- Al2TeO6 [P321]: HSE06 calculated electronic band gap 5.07 eV
- Ba2Sn2Sb2P [C2/m]: r²SCAN+rVV10 V_zz at the Ba nucleus -3.79 ×10²¹ V/m², EFG asymmetry parameter η at the Ba site 0.17, Ba NQCC (absolute value) 21.6 MHz, maximum barium nuclear quadrupole resonance (NQR) frequency 10.9 MHz, V_zz at the Sn nucleus 4.66 ×10²¹ V/m², EFG asymmetry parameter η at the Sn site 0.39
- W2NiIr [Pmm2]: r2SCAN plasma energy ħω_p 5.32 eV, RMS Fermi velocity 5.01 ×10⁵ m/s, figure of merit ρ_0λ 9.13 ×10⁻¹⁶ Ω m², lowest free-carrier plasma energy 4.09 eV, largest principal plasma frequency 6.59 eV, ρ × λ (best axis) 6.39 ×10⁻¹⁶ Ω m²
- BaU2O7 (barium diuranate) [I41/amd]: r2SCAN barium 5p occupation number per atom 5.9, mean energy of the filled barium 5p states measured from the valence band edge -10.49 eV, uranium 6d occupation number per atom 1.7, mean energy of the filled uranium 6d states measured from the valence band edge -3.30 eV, uranium 5f occupation number per atom 2.6, mean energy of the filled uranium 5f states measured from the valence band edge -1.71 eV
- C12H10N2O5 [P-1]: r²SCAN+rVV10 V/N 9.4 Å3/atom
- Ti3CrB4 [Pm]: r2SCAN average atomic basin volume of titanium from Bader analysis 9.1 Å³, average atomic basin volume of chromium from Bader analysis 10.8 Å³, average atomic basin volume of boron from Bader analysis 10.3 Å³
- Ni5Cu [P4/mmm]: r2SCAN average atomic basin volume of nickel from Bader analysis 10.6 Å³, average atomic basin volume of copper from Bader analysis 10.8 Å³
- Hf2Ni3Al [P63/mmc]: r2SCAN average partial charge on hafnium by Bader partitioning 1.37 e, average partial charge on nickel by Bader partitioning -1.32 e, average partial charge on aluminum by Bader partitioning 1.24 e